First-principles data

the gas-phase ion-pair formation e⁻ + MnBr(CO) → MnBr⁻ + CO⁺ + e⁻ was studied in ωB97M-V//ωB97X-D3(BJ) (remark: not checked against measurements), where its reaction threshold energy from thermochemistry at 0 K equals 13.21 eV. the gas-phase dissociative electron attachment e⁻ + InEt2(hmds) → InEt(hmds) + C2H5⁻ (hmds: bis(trimethylsilyl)amido) was studied in r2SCAN-D4//ωB97X-D3(BJ) (remark: not checked against measurements), where its reaction threshold energy from thermochemistry at 0 K equals 2.57 eV. the gas-phase dissociative electron attachment e⁻ + YHEt2 → YEt2 + H⁻ was studied in PBE0-D3(BJ)//ωB97X-D3(BJ) (remark: not checked against measurements), where its reaction threshold energy from thermochemistry at 0 K equals 2.39 eV. Within r2SCAN-D4//ωB97X-D3(BJ), the gas-phase ion-pair formation e⁻ + Hf(vinyl)(OMe)3 → Hf(OMe)3⁺ + C2H3⁻ + e⁻ (remark: not checked against measurements) is found to have a reaction threshold energy from thermochemistry at 0 K of 9.01 eV. the gas-phase ion-pair formation e⁻ + Ga(NEtMe)2 → Ga(NEtMe)⁺ + NEtMe⁻ + e⁻ was studied in r2SCAN-D4//ωB97X-D3(BJ) (remark: not checked against measurements), where its reaction threshold energy from thermochemistry at 0 K equals 7.75 eV. Within PBE0-D3(BJ)//ωB97X-D3(BJ), the gas-phase dissociative ionization e⁻ + BMe(NMe2) → BMe + NMe2⁺ + 2 e⁻ (remark: not checked against measurements; a ground state's spin is unsure; the ion is taken intact, though it has a lower isomer) is found to have a reaction threshold energy from thermochemistry at 0 K of 13.02 eV. the gas-phase dissociative electron attachment e⁻ + NMe2 → NMe + CH3⁻ (parent molecule: dimethylaminyl radical) was studied in CCSD(T)//ωB97X-D3(BJ) (remark: not checked against measurements), where its reaction threshold energy from thermochemistry at 0 K equals 2.98 eV. the gas-phase dissociative ionization e⁻ + InBr3(NCMe) → InBr3 + MeCN⁺ + 2 e⁻ (NCMe: acetonitrile) was studied in B2GP-PLYP-D3(BJ)//ωB97X-D3(BJ) (remark: not checked against measurements), where its reaction threshold energy from thermochemistry at 0 K equals 12.96 eV. Within CCSD(T)//ωB97X-D3(BJ), the gas-phase ion-pair formation e⁻ + SiMe3(nPr) → SiMe3⁺ + nPr⁻ + e⁻ (remark: not checked against measurements) is found to have a reaction threshold energy from thermochemistry at 0 K of 10.10 eV. Within PBE0-D3(BJ)//ωB97X-D3(BJ), the gas-phase dissociative electron attachment e⁻ + 1,4-C6H4F2 → C6H3F2 (SMILES Fc1[c]cc(F)cc1) + H⁻ (parent molecule: 1,4-difluorobenzene) (remark: not checked against measurements) is found to have a reaction threshold energy from thermochemistry at 0 K of 4.19 eV. Within ωB97M-V//ωB97X-D3(BJ), the gas-phase ion-pair formation e⁻ + GaClBr2 → GaBr2⁺ + Cl⁻ + e⁻ (remark: not checked against measurements) is found to have a reaction threshold energy from thermochemistry at 0 K of 8.27 eV. Within CCSD(T)//ωB97X-D3(BJ), the gas-phase ion-pair dissociation e⁻ + CoF(CO) → Co(CO)⁺ + F⁻ + e⁻ (remark: not checked against measurements) is found to have a reaction threshold energy from thermochemistry at 0 K of 9.16 eV.